Simulation summary

NbW2MoSe8 (Pmm2, orthorhombic) (+3% [001] uniaxial strain) was studied in PBE+D3(BJ), where its energy relative to the unstrained cell equals 8.991 meV/atom and its uniaxial stress, positive in tension equals 4.780 GPa. Within GFN1-xTB (tight binding), β-Ga2O3 (C2/m) (+3% uniaxial strain along [010], other dimensions held) is found to have an energy relative to the unstrained cell of 6.532 meV/atom and a uniaxial stress, positive in tension of 6.048 GPa. Within PET-OMAD-S (machine-learned potential), TaMo (R-3m, rhombohedral) ((0001) in-plane biaxial strain of +3%) is found to have an energy relative to the unstrained cell of 23.35 meV/atom and a mean in-plane stress, positive in tension of 7.974 GPa. Within PET-OMat-S (machine-learned potential), In2GaAl3P6 (Cm, monoclinic) (uniaxial [010] strain of +2%, laterally clamped) is found to have an energy relative to the unstrained cell of 3.569 meV/atom and a uniaxial stress, positive in tension of 2.509 GPa. ordered Cd0.5Hg0.5Te (Pmc2_1, orthorhombic) (uniaxial [100] strain of +3.6%, laterally clamped) was studied in PET-OMAD-S (machine-learned potential), where its energy relative to the unstrained cell equals 7.519 meV/atom and its uniaxial stress, positive in tension equals 1.923 GPa. Within Stillinger-Weber (force field), 15R-ZnS (R3m) (+2.25% shear strain between [11-20] and [1-100]) is found to have an energy relative to the unstrained cell of 0.703 meV/atom and a shear stress of 0.533 GPa. Within DFT (PBE), Ag3Cu3Sn2 (Pm, monoclinic) (+3% [100] uniaxial strain) is found to have an energy relative to the unstrained cell of 1.810 meV/atom and a uniaxial stress, positive in tension of 0.994 GPa. Within DFT (PBEsol), Sc5InN6 (Cmmm, orthorhombic) ((001) in-plane biaxial strain of -1%) is found to have an energy relative to the unstrained cell of 3.364 meV/atom and a mean in-plane stress, positive in tension of -4.623 GPa. Pb3S2Se (P-3m1, trigonal) ((0001) in-plane biaxial strain of -2%) was studied in PET-OMat-S (machine-learned potential), where its energy relative to the unstrained cell equals 4.532 meV/atom and its mean in-plane stress, positive in tension equals -1.307 GPa. SrPbGeO4 (P2_12_12_1, orthorhombic) ((010) in-plane biaxial strain of +2.25%) was studied in DFT (PBE), where its energy relative to the unstrained cell equals 5.721 meV/atom and its mean in-plane stress, positive in tension equals 2.616 GPa. Within SevenNet-0 (machine-learned potential), C40 VSi2 (-2.4% [11-20] uniaxial strain) is found to have an energy relative to the unstrained cell of 3.587 meV/atom and a uniaxial stress, positive in tension of -3.935 GPa. Within DFT (PBE), MgCdSTe (R3m, rhombohedral) ((11-20) in-plane biaxial strain of +1%) is found to have an energy relative to the unstrained cell of 1.163 meV/atom and a mean in-plane stress, positive in tension of 0.715 GPa.